Calculated properties

According to DFT (PBEsol), a (101)-cut slab of RbIF (about 8 Å thick, orientation given in the ordered crystal's axes, with potassium in place of the outermost rubidium) has an ionization potential of 4.48 eV.
According to DFT (r2SCAN), the (0 0 1) surface of Ag$_{2}$Te$_{3}$ in Immm (9.9 Å thick film) has a mean distance to the nearest neighbour of 2.775 Å, a distance between the film's outermost nuclei of 8.927 Å and a shortest distance between two atoms of 2.715 Å.
At the DFT (PBEsol) level, a neutral Zn interstitial in Hf2Au8Zn in C2/m (33-atom cell, from the pure elements) shows a defect formation energy of 0.41 eV.
At the r2SCAN+SOC level, the point defect Va$_\text{Bi}^{×}$ (site 1 of 2) in InBi$_{4}$Se$_{7}$ in P$\bar{3}$m1 (36-atom simulation cell, with respect to the elemental phases) (remark: doubtful: it includes the strain energy of another functional's geometry) shows a defect formation energy of -0.32 eV.
According to DFT (PBEsol), the (0 1 0) surface of MgHgZnTe$_{3}$ in Cm (6.7 Å thick film) has a surface energy of 0.30 J/m².
According to DFT (r2SCAN), a (110)-cut slab of Mn$_{2}$FeGa (thickness ≈ 8 Å) has a net moment of 2.17 μB per atom.
At the hybrid DFT (HSE06) level, Nb substituting for Pd in TiPdGe in P31m (1 in 9) (remark: doubtful: the average over energy may be far from the value at the Fermi level itself, and can even change the other way) shows a density of states within about 0.4 eV of the Fermi level of 0.381 states/eV per atom.
At the TASK level, the point defect Ge$_\text{Al}$ in Ga$_{3}$AlSe$_{3}$S in P6$_{3}$mc (1 in every 6 substituted) (remark: doubtful) shows a net spin moment of the cell of 0.125 μB and a largest spin moment on one atom of 0.022 μB.
According to DFT (r2SCAN), the (001) surface of Fe6AlSi5 in Immm (17.5 Å film) (remark: doubtful: the cells may be in different spin or electronic states, so their differences needn't come from the stated change) has a density of states within about 0.2 eV of the Fermi level of 0.383 states/eV per atom.
According to vdW-DF2, In$_{3}$GaAl$_{4}$Sb$_{3}$As$_{5}$ in Pm has an energy of formation of -0.33 eV per atom.
At the PBEsol+SOC level, the point defect Bi$_\text{Se}$ (3-fold site) in γ-Sr$_{2}$GeSe$_{4}$ (1 in every 16 substituted) (remark: doubtful: the moment doesn't fit the electron count, so bands are partly filled on this k-mesh) shows a net spin moment of the cell of 0.639 μB, a largest spin moment on one atom of 0.192 μB and a largest orbital moment on one atom, in size of 0.045 μB.
At the DFT (r2SCAN) level, K$_{2}$Ag$_{2}$ZrTe$_{4}$ in C222 shows a volume of 34.2 Å³ per atom.